{"compound": "Cs2PdS2", "space_group": "Immm", "method": "DFT-PBEsol", "remark": "without LO-TO splitting", "maximum zone-center phonon frequency (no LO-TO splitting) [1/cm]": 315}
{"compound": "PtPdH6", "space_group": "R-3, rhombohedral", "system": "-1.6% (10-10) biaxial strain", "method": "SevenNet-l3i5 (machine-learned potential)", "remark": "without LO-TO splitting", "maximum zone-center phonon frequency (no LO-TO splitting) [1/cm]": 1580}
{"compound": "ordered LaAl0.5In1.5Te3", "space_group": "Cm, monoclinic", "method": "optB86b-vdW", "remark": "doubtful: it includes the strain energy of another functional's geometry", "LaInTe2–AlInTe2 mixing energy (R3m endmembers as reference) [meV atom⁻¹]": 54.24}
{"compound": "CuPd2Sc", "space_group": "I4/mmm, tetragonal", "method": "DFT-r2SCAN", "electronic DOS in a window of about ±0.2 eV centered on the Fermi energy [states/eV per atom]": 0.301, "average Fermi velocity [10⁵ m/s]": 6.848, "unscreened plasma energy averaged over polarisation directions [eV]": 5.117, "in-plane Drude plasma frequency [eV]": 4.520, "direction-averaged ρλ [10⁻¹⁶ Ω m²]": 13.75, "in-plane ρλ product [10⁻¹⁶ Ω m²]": 17.54}
{"compound": "ordered RbAuSe0.5Te0.25S0.25", "space_group": "Imm2, orthorhombic", "method": "vdW-DF3-opt1", "enthalpy of formation [eV per atom]": -0.72}
{"compound": "Al3PSb2", "space_group": "I-4m2, tetragonal", "system": "-4.5% (001) biaxial strain, out-of-plane dimension fixed", "method": "DFT (LDA)", "calculated smallest valence-to-conduction band gap at the same k-point [eV]": 0.703}
{"compound": "CsKWO2F4", "space_group": "Cm", "method": "DFT-r2SCAN", "enthalpy of formation [eV per atom]": -2.75}
{"compound": "c-BN", "system": "ε = -1.5% along [111], all other strain components zero", "method": "DFT-PBEsol", "strain energy [meV atom⁻¹]": 4.392, "longitudinal stress in uniaxial tension (+) or compression (−) [GPa]": -15.64}
{"compound": "InAl4SbAs4", "space_group": "Imm2", "system": "at 6 GPa", "method": "optB88-vdW", "calculated smallest valence-to-conduction band gap at the same k-point [eV]": 0.413}
{"compound": "ZnTi2La", "space_group": "P4mm, tetragonal", "method": "AM05", "calculated energy gap [eV]": 0.00}
{"compound": "Ca3AlGa2Si2TaO14", "space_group": "C2", "method": "DFT-r2SCAN", "conduction-band effective mass [m_e]": 0.94}
{"compound": "Al3NbTi2", "space_group": "P-6m2, hexagonal", "method": "DFT-HSE06", "calculated energy gap [eV]": 0.00}